Simulation summary

Crystal; Symmetry; Theory; Result
Li3SrCaPN4; P21/m, #11; HSE; volume 12 Å³ per atom
LiCa3AlAs2Se2; P21/c, #14; r²SCAN+rVV10; net moment 0.0 μB per atom